Simulation summary

Compound & Symmetry & System & Method & Remark & Result \\
\hline
Ta$_6$W$_5$Nb & Immm, No. 71 & -1.5% (001) biaxial strain & r2SCAN & - & density of states N(E) averaged over approximately E$_F$ ± 0.4 eV 0.820 states/eV per atom; half-trace of the in-plane stress tensor (compression negative) -5.266 GPa \\
TiPdGe & Pnma & - & r2SCAN & - & density of states N(E) averaged over approximately E$_F$ ± 0.4 eV 0.414 states/eV per atom; Voigt–Reuss–Hill shear modulus 75.87 GPa; polycrystalline Young's modulus (Hill) 197.4 GPa; Hill-averaged Poisson ratio 0.301; longitudinal wave speed c$_L$ in a polycrystal 5.734 km/s; S-wave velocity of the polycrystalline material 3.059 km/s \\
Ge5Si4C3 & Pm & +1.8% shear strain between [001] and [010] & LDA & - & density of states N(E) averaged over approximately E$_F$ ± 0.4 eV 0.095 states/eV per atom \\
Co$_6$LiZnGa$_4$ & I4/mmm, No. 139 & - & r2SCAN & - & density of states N(E) averaged over approximately E$_F$ ± 0.4 eV 0.645 states/eV per atom \\
ordered Zr$_{0.5}$Ti$_{0.5}$Si$_2$ & P$\bar{1}$, No. 2 & sheared by +4.5% between the [100] and [010] axes & vdW-DF3-opt2 & - & density of states N(E) averaged over approximately E$_F$ ± 0.4 eV 0.333 states/eV per atom \\
MoAl$_5$ & P321, No. 150 & - & LDA & - & density of states N(E) averaged over approximately E$_F$ ± 0.4 eV 0.232 states/eV per atom \\
SnPTe$_3$ & P$\bar{1}$, No. 2 & - & r2SCAN & - & density of states N(E) averaged over approximately E$_F$ ± 0.4 eV 0.347 states/eV per atom; total energy with respect to the P21/m-ordered phase 8.251 meV atom⁻¹ \\
SiCP$_2$ & Pmn2$_1$, No. 31 & - & LDA & - & density of states N(E) averaged over approximately E$_F$ ± 0.4 eV 0.097 states/eV per atom \\
C$_8$H$_4$As$_2$ & P2$_1$/c, No. 14 & 4.5 GPa & rVV10 & doubtful & density of states N(E) averaged over approximately E$_F$ ± 0.4 eV 0.053 states/eV per atom \\
Co$_2$Ni$_3$Cu$_2$Al$_7$ & Amm2, No. 38 & - & MS1 & - & density of states N(E) averaged over approximately E$_F$ ± 0.4 eV 0.359 states/eV per atom \\
ordered VS$_{0.8}$Se$_{1.2}$ & P3m1, No. 156 & - & r²SCAN+D3(BJ) & - & density of states N(E) averaged over approximately E$_F$ ± 0.4 eV 0.639 states/eV per atom \\
ordered Hf$_{0.5}$Ti$_{0.5}$Te$_2$ & C2/m, No. 12 & - & rVV10 & - & density of states N(E) averaged over approximately E$_F$ ± 0.4 eV 0.489 states/eV per atom; total energy with respect to the P2/m-ordered phase -0.502 meV atom⁻¹ \\
Au$_3$Ag$_4$Cu$_2$Sb$_3$ & P3m1, No. 156 & - & HSE06 & doubtful & density of states N(E) averaged over approximately E$_F$ ± 0.4 eV 0.276 states/eV per atom \\
Ca$_2$LaIn$_9$ & I4/mmm, No. 139 & I4/mmm ordering, 56% unlike pairs & PBEsol & - & density of states N(E) averaged over approximately E$_F$ ± 0.4 eV 0.501 states/eV per atom; total energy with respect to the P4/mmm-ordered phase 2.998 meV atom⁻¹ \\
Hf3TiSe8 & R-3m & - & LDA & - & density of states N(E) averaged over approximately E$_F$ ± 0.4 eV 0.203 states/eV per atom \\
TiSn2PtTe8 & Cm & - & LDA & - & density of states N(E) averaged over approximately E$_F$ ± 0.4 eV 0.481 states/eV per atom \\
Pb3TaSn2O9 & P-3m1 & - & r2SCAN & - & density of states N(E) averaged over approximately E$_F$ ± 0.4 eV 0.268 states/eV per atom \\
V$_2$Ti$_3$Si$_4$ & P2$_1$/c, No. 14 & -0.75% (001) biaxial strain & r2SCAN & - & density of states N(E) averaged over approximately E$_F$ ± 0.4 eV 0.456 states/eV per atom; ΔE vs. the undeformed cell 1.984 meV atom⁻¹; half-trace of the in-plane stress tensor (compression negative) -2.866 GPa \\
TaNb3Ni8Cu4 & Fmm2 & - & PBEsol & - & density of states N(E) averaged over approximately E$_F$ ± 0.4 eV 0.621 states/eV per atom \\
orthorhombic perovskite strontium molybdate(IV) & Imma, No. 74 & -0.8% (001) biaxial strain & LDA & - & density of states N(E) averaged over approximately E$_F$ ± 0.4 eV 0.375 states/eV per atom \\
HfZrTaNbSn2 & C2 & - & PBEsol & - & density of states N(E) averaged over approximately E$_F$ ± 0.4 eV 0.569 states/eV per atom \\
Y6N5F & C2/m & +2% biaxial strain in the (001) plane & r2SCAN & - & density of states N(E) averaged over approximately E$_F$ ± 0.4 eV 0.211 states/eV per atom; ΔE vs. the undeformed cell 11.01 meV atom⁻¹; half-trace of the in-plane stress tensor (compression negative) 6.018 GPa \\
La$_{12}$NiAuIn$_4$ & P$\bar{6}$2m, No. 189 & - & r2SCAN & - & density of states N(E) averaged over approximately E$_F$ ± 0.4 eV 1.115 states/eV per atom \\
VPt$_3$Se$_4$Te$_4$ & P3m1, No. 156 & in the ferromagnetic phase & r2SCAN & - & density of states N(E) averaged over approximately E$_F$ ± 0.4 eV 0.398 states/eV per atom; spin polarization around the Fermi energy 40.90 %; maximum atom-resolved spin moment 1.869 Bohr magnetons \\